* MgSn2Sb2 in C2, no spin: r2SCAN+rVV10 cell volume per atom 34.4 Å³ per atom
* MgTiNb2 in P2_1/m: r²SCAN cell volume per atom 18.8 Å³ per atom
* CrGeTe3 in R-3: HSE calculated electronic band gap 0.83 eV; vs lab value: band gap = 0.6 eV (indirect, approximate)
* Ag2NbSbO6 in C2/m: r²SCAN magnetization M 0.00 μB per atom
* ZrNb2CrFe4 in R3m: r²SCAN magnetization M 0.00 μB per atom
* ordered Ba0.5Sr1.5Fe3O6Te in C2/m: r²SCAN largest atomic magnetic moment 3.48 μB, magnetization 0.00 T, energy of the lowest non-ferromagnetic order relative to the ferromagnetic state -487 meV per magnetic atom
* ScWGe2 in P2_1/m: r²SCAN magnetization M 0.00 μB per atom
* Mg3MoN4(10-13) in P-6m2: r²SCAN (remark: may be polar) surface energy σ 1.10 J/m²
* YZrAsS5 in P-1: r2SCAN+rVV10 magnetization M 0.00 μB per atom
* RuTeS in Pca2_1: r2SCAN+rVV10 calculated direct band gap 0.95 eV
* AuGaZrO4 in P-1: r²SCAN formation energy per atom -2.28 eV per atom
* PtSi3 in R-3m: r²SCAN mass per unit volume 6.43 g cm⁻³, energy relative to competing phases 66 meV per atom, energy of cohesion 5.20 eV per atom, DOS(EF) 0.21 per eV per atom
* Nb10V14GaSn7H2(103) in Pmmm: r²SCAN surface energy σ 1.93 J/m²
* Mn3Al(110) in Pm-3m: r²SCAN surface energy σ 1.87 J/m²
* Fe3Sb2 in C2/m: r2SCAN+rVV10 cell volume per atom 19.0 Å³ per atom
* Sr3YFe4Sn12 in Pm-3n: r²SCAN largest atomic magnetic moment 2.48 μB, magnetization 0.00 T, spin polarization ratio at the Fermi energy (absolute value) 0.00 %, energy of the lowest non-ferromagnetic order relative to the ferromagnetic state -18 meV per magnetic atom
* iron oxyfluoride in P-6m2: r2SCAN+U mass per unit volume 4.08 g cm⁻³; vs lab value: FeOF (rutile, P42/mnm): density = 4.53 g/cm³ (directly observed density)
* MgV2Se4 in P2/c: r2SCAN+rVV10 mass per unit volume 5.11 g cm⁻³, energy relative to competing phases 47 meV per atom, energy of cohesion 4.31 eV per atom
* MgNb2N4 in P3: r²SCAN (remark: the magnetic order is undecided) magnetization M 0.02 μB per atom
* HfTiSbSe6 in P312: r2SCAN+rVV10 mass per unit volume 6.14 g cm⁻³, energy relative to competing phases 152 meV per atom, energy of cohesion 4.28 eV per atom, DOS(EF) 0.43 per eV per atom
* CoGa2VTe6 in P3m1: r2SCAN+rVV10 cell volume per atom 27.1 Å³ per atom
* Ag2AlF6 in Pnnn: r²SCAN (remark: the magnetic order is undecided) largest atomic magnetic moment 0.58 μB, magnetization 0.10 T, energy of the lowest non-ferromagnetic order relative to the ferromagnetic state 1.2 meV per magnetic atom
* Ba3ZnP3 in P1, no spin: r²SCAN cell volume per atom 28.9 Å³ per atom
* RhRu2O6 in Cmmm: r²SCAN mass per unit volume 7.09 g cm⁻³, energy relative to competing phases -2 meV per atom, energy of cohesion 5.03 eV per atom, DOS(EF) 0.42 per eV per atom